Q: What does r2SCAN+D3(BJ) give for InGa5N6 [Pm, #6]?
A: The calculated widest gap near the Fermi level is 1.324 eV and the calculated gap between filled and empty levels is 1.324 eV.

Q: What does MACE-MPA-0 (machine-learned potential) give for bismuth replacing antimony (BiSb) in Ge2SbGaTe5 [P3m1, #156] (1 out of 4) (remark: doubtful: it includes the strain energy of another functional's geometry)?
A: The substitution energy is -0.21 eV.

Q: What does DFT-PBE give for a neutral Zn vacancy (next to 3 Se and 1 Te) in Zn2SeTe [P3m1] (36-atom cell)?
A: The mean outward shift of the defect site's first shell of neighbours is -0.078 Å and the largest shift of a host atom is 0.246 Å.

Q: What does DFT-PBE give for neutral interstitial hydrogen (H_i) in alpha-Si3N4 (supercell of 28 atoms, under silicon-rich conditions) (remark: doubtful: it includes the strain energy of another functional's geometry)?
A: The defect formation energy is 4.00 eV.

Task: estimate the DFT (LDA) result for an atomically thin sheet of ordered In0.5Ga0.5S [P6_3mc, #186] (2-layer) (remark: doubtful).
Answer: electron affinity 5.26 eV

Q: What does DFT-PBEsol give for the (110) surface of rock-salt ScN [Fm-3m] (4.7 Å film)?
A: The surface energy is 3.25 J/m2.

Measurements on AlSb (F-43m) find a formation enthalpy of -0.26092 eV/atom (298 K).
Q: What does DFT-PBEsol give for wurtzite AlSb [P6_3mc, #186]?
A: The energy of formation is -0.11 eV/atom.

Q: What does PBE+D3(BJ) give for indium replacing molybdenum (InMo) in 2H-MoS2 (+1% biaxial strain in the (0001) plane, 1/8 doping) (remark: doubtful)?
A: The calculated widest gap near the Fermi level is 0.369 eV.